Computed values

Task: estimate the r²SCAN result for HfO2 in the polar orthorhombic Pca2_1 structure with La replacing 3.12% and Gd replacing 3.12% of the cations, charge-balanced by vacancies on 1.56% of the O sites (stress-free, one quasi-random Hf30LaGdO63 cell, uniform polarization reversal through the tetragonal structure) (remark: not checked against measurements; the tetragonal structure is distorted).
Answer: switching barrier E_b 64.4 meV per formula unit, relative energy of the reversed state (initial state = 0, dopants not redistributed) 31.3 meV per formula unit and P_s along c (ΔP/2) 46.9 μC/cm²

Task: estimate the r²SCAN+rVV10 result for polar orthorhombic (Pca21) ZrO2 with Ca on 6.25% of the cation sites and compensating vacancies on 3.12% of the O sites (stress-free, one quasi-random Zr30Ca2O62 cell, uniform polarization reversal with oxygen crossing the cation planes, through Pbcm) (remark: not checked against measurements; the polar phase is strongly distorted).
Answer: switching barrier E_b 153.1 meV per formula unit, relative energy of the reversed state (initial state = 0, dopants not redistributed) 9.4 meV per formula unit and P_s along c (ΔP/2) 77.1 μC/cm²

Q: What does r²SCAN give for Pca2₁ HfO2 ((011) film at +3% biaxial strain, uniform polarization reversal with oxygen crossing the cation planes, through Pbcm) (remark: not checked against measurements)?
A: The switching barrier E_b is 178.8 meV per formula unit and the P_s along c (ΔP/2) is 77.3 μC/cm².

Q: What does r²SCAN+rVV10 give for AlN (wurtzite), Zn content 12.5% and Si content 12.5% of cation sites (stress-free, one quasi-random Al36Zn6Si6N48 cell, uniform polarization reversal through the layered hexagonal structure) (remark: not checked against measurements)?
A: The switching barrier E_b is 288.1 meV per formula unit, the relative energy of the reversed state (initial state = 0, dopants not redistributed) is -1.5 meV per formula unit and the P_s along c (ΔP/2) is 137.3 μC/cm².